Computed values

With hybrid DFT (HSE06), we obtain for tetragonal Sn2PdAg [P4/mmm] a c44 of -21.91 GPa.
Calculations on AlB2 [P6/mmm] with DFT (LDA) yield a mean atomic volume of 8 Å^3/atom.
Calculations on TiSnPtS6 [P3m1] (+3.6% shear strain between [1-100] and [11-20]) with CAM-B3LYP (remark: doubtful: the k-points may have missed a band edge, or a crossing of bands) yield a calculated band-gap energy of 3.5 eV.
With DFT-PBEsol, we obtain for monoclinic lithium metaplumbate (Li2PbO3) [C2/c] (remark: without LO-TO splitting) a highest phonon wavenumber at q = 0 (without LO–TO splitting) of 558 cm-1.
With hybrid DFT (HSE06), we obtain for tetragonal Cu8PtNi [P4/m] (+0.8% (001) biaxial strain) a strain energy of 0.578 meV/atom and an avg. in-plane stress (+ = tension) of 1.042 GPa.
Calculations on trigonal GaInSc2O6 [P-3m1] ([0001] axis strained uniaxially by -1%) with hybrid DFT (HSE06) (remark: without LO-TO splitting) yield a highest phonon wavenumber at q = 0 (without LO–TO splitting) of 667 cm-1.
With DFT (r2SCAN), we obtain for alpha-SnS [Pnma] (-1% biaxial strain in the (100) plane) (remark: without LO-TO splitting) a highest phonon wavenumber at q = 0 (without LO–TO splitting) of 293 cm-1.
With MACE-MPA-0 (machine-learned potential), we obtain for orthorhombic diyttrium carbide (Y2C) [Cmcm] an E_form of -0.3 eV/atom.
With DFT (LDA), we obtain for rhombohedral Si5C2Ge3 [R3m] (at p = 4 GPa) a mean atomic volume of 15 Å^3/atom.
With DFT-PBEsol, we obtain for HfZrAl4 [F-43m] a calculated band-gap energy of 0.0 eV.
With hybrid DFT (HSE06), we obtain for YInAl2N4 [I-4] a calculated minimum direct energy gap of 3.448 eV, a Hill shear modulus of 64.94 GPa, a Young's modulus (Voigt–Reuss–Hill average) of 172.1 GPa, a c11 of 239.1 GPa, a c12 of 131.5 GPa and a c13 of 144.0 GPa.
Calculations on WOCl4 [I4] (+1% biaxial strain in the (001) plane, other dimensions held) with r2SCAN+rVV10 (remark: without LO-TO splitting) yield a highest phonon wavenumber at q = 0 (without LO–TO splitting) of 820 cm-1.